Calculated properties

Task: estimate the a learned potential result for S0.79Sb0.11Ga0.1 glass.
Answer: ρ 2.899 g/cm³ and total atomic number density 38.213 atoms/nm³